First-principles data

formula & case & method & remark & zirconium-91 principal hyperfine coupling (smallest in magnitude) [MHz] & A(⁹¹Zr) principal value (middle in magnitude) [MHz] & largest-magnitude principal value of the ⁹¹Zr hyperfine tensor [MHz] \\
\hline
m-ZrO$_2$ & pair made of a La dopant on a Zr site and a Ge dopant on a Zr site, charge 0, spin 1/2, about C1 symmetry, nucleus: Zr with 7 O at 2.06 to 2.21 Å, 2.18 Å from the atom with the most spin & HSE06 hybrid DFT & a lower, rearranged state exists; the isotropic part is numerically unsure by about 3 MHz; the isotropic part lacks core polarization & 5.79 & 6.25 & 7.08 \\